Computed values

We ran HSE06 on r²SCAN geometries on a Ga atom (bonded to 4 O; to 5 O without the defect; 1.67 Å from the defect) at an O vacancy (charge +2; the missing O was bonded to 2 In and 2 Ga; nearest metals Ga at 1.7 Å, Ga at 2.2 Å, In at 2.5 Å, In at 2.9 Å and Ga at 3.1 Å) in amorphous In-Ga oxide (In:Ga = 1:5) (remark: such values missed their lab check; a learned potential made the glass; includes a lasting rearrangement of the glass; the sign means little, as η is near 1) and found that its quadrupole coupling C_Q of ⁷¹Ga is 22.1 MHz.
When the vacancy-magnesium pair (VC–MgC) in cubic diamond (C) (charge +1, spin 3/2, about C2h symmetry, nucleus: C with 4 C at 1.53 to 1.55 Å, 2.4 Å from the atom with the most spin, mean of 2 alike) is calculated with DD-PBE0 on HSE06 geometries (remark: a state with opposed spins is lower; the ground state is unsure), the isotropic ¹³C hyperfine coupling a is 8.07 MHz, the axial ¹³C hyperfine coupling b (A∥ = a + 2b) is 1.60 MHz and the net spin on the atom (in its Voronoi cell) is 0.034 electrons.